With r2SCAN+U, we obtain for KVHSe2O7 [P2_1/m] a CBM effective mass of 6.00 m0. With r²SCAN, we obtain for Ca2H2Te [I4/mmm] a CBM effective mass of 0.44 m0. Calculations on Cs3RbNp2Te6 [C2/m] with r2SCAN+rVV10 yield a CBM effective mass of 46.00 m0. With r2SCAN+U, we obtain for NiOsF6 [R-3] a CBM effective mass of 16.00 m0.